compound & space group & case & theory & remark & result \\
\hline
an isolated pair of neutral B and Tc atoms & - & lowest electronic state found, the interaction energy over the bare nuclei's repulsion & scalar-relativistic r²SCAN & not checked against measurements; r2SCAN's free Tc atom has a configuration that isn't the lowest in CCSD(T) & Coulomb screening factor for atoms 1.3 Å apart 0.000857; Coulomb screening factor for atoms 1.4 Å apart -0.000489; Coulomb screening factor for atoms 1.5 Å apart -0.00139 \\
wurtzite GaN & P63mc & As on N's site next to F on N's site, in its lowest form at each charge & hybrid DFT (HSE06) & not checked against measurements & ΔE$_f$ (q = +2, E$_F$ = E$_{VBM}$) at a hydrostatic volume change ΔV/V$_0$ = -1.5% 439 meV; ΔE$_f$ (q = +2, E$_F$ = E$_{VBM}$) at a hydrostatic volume change ΔV/V$_0$ = +1.5% -430 meV; formation energy at -2% (001) biaxial strain relative to the unstrained crystal, charge state +2, Fermi level at the valence band maximum 1064 meV; formation energy at +2% (001) biaxial strain relative to the unstrained crystal, charge state +2, Fermi level at the valence band maximum -799 meV; change in defect formation energy at -1% strain under uniaxial stress along [100] for charge state +2, most favorable orientation, Fermi level at the VBM 239 meV; change in defect formation energy at +1% strain under uniaxial stress along [100] for charge state +2, most favorable orientation, Fermi level at the VBM -119 meV \\
free pair of neutral yttrium and indium atoms & - & lowest electronic state found, relative to the separate atoms & scalar-relativistic MP2 & not checked against measurements & interaction potential at an internuclear distance of 1.5 Å 31.98 eV; interaction potential at an internuclear distance of 1.6 Å 22.01 eV; interaction potential at an internuclear distance of 1.8 Å 10.38 eV; interaction potential at an internuclear distance of 2 Å 4.780 eV \\
low-density non-crystalline InGaZnO$_4$ (mass density 5.53 g/cm³) & - & Ga atom (bonded to 5 O; 3.87 Å from the defect) at an O vacancy holding one H (charge +1; as H on metal; the missing O was bonded to 2 In and 1 Ga; nearest metals In at 2.0 Å, In at 2.2 Å, Ga at 2.9 Å, Ga at 3.1 Å and Zn at 3.2 Å) & HSE06 on r²SCAN geometries & such values missed their lab check; a learned potential made the glass & ⁷¹Ga quadrupolar coupling constant C_Q 23.9 MHz \\
one Ta atom on free-standing pristine hexagonal bilayer SiO2 & - & at the transition state for passing through & r²SCAN+rVV10 & a lower path may be missing & out-of-plane distance from the centre plane of the sheet 1.23 Å; Bader charge of Ta 0.34 e; Hirshfeld magnetic moment of Ta 3.68 μB; spin moment of the whole cell (N↑ − N↓) 5 μB; distance of closest approach between Ta and O atoms 2.34 Å; distance of closest approach between Ta and Si atoms 2.91 Å \\
Pd$_2$Al$_3$ & P$\bar{3}$m1 & Al$_{i}$ & LAK + defect scattering theory & not checked against measurements & isotropic average of the dilute-limit defect resistivity per at.% 5.05 μΩ cm per at.% \\
hydroxylated bixbyite In$_2$O$_3$(111) [3.4 bridging OH nm⁻², 0.6 OH nm⁻² → Cl] & - & 1.78 nm² cell & r²SCAN+rVV10 & from a provisional projection & initial mean ICOHP of intact In–O backbonds, surface In later bonded to 1 added Cl -3.42 eV; ICOHP_avg,after of retained In–O back bonds for surface In coordinated by 1 added Cl -3.51 eV \\
clean monoclinic WO$_3$(001) & - & ordered monolayer of the amine C4H11N (R-NH2 → RNH2*, R = butyl), 3.69 molecules per nm², 2 per cell & rev-vdW-DF2 & this kind of calculation missed its lab check; such tilts were far too large & average tail tilt angle from the surface normal 37 deg \\